TiAuZn2 [P4/mmm] by MACE-MPA-0 (machine-learned potential) => lowest zone-center optical phonon frequency (negative if imaginary) 57.59 1/cm
stannite-type Cu₂CdSiTe₄ by DFT (LDA) (remark: doubtful: it includes the strain energy of another functional's geometry) => enthalpy of formation -0.1 eV atom⁻¹
Mo3Ga2 [P4/mbm] by DFT-PBEsol => DOS within ~0.2 eV of EF 0.746 states/eV per atom, Voigt–Reuss–Hill shear modulus 99.68 GPa, modulus of elasticity (Hill average) 259.7 GPa, elastic constant C11 313.2 GPa, elastic constant C12 195.7 GPa, elastic constant C13 162.4 GPa
Co1 Ir1 Zr2 [R-3m, No. 166] by DFT-r2SCAN => incompressibility 170 GPa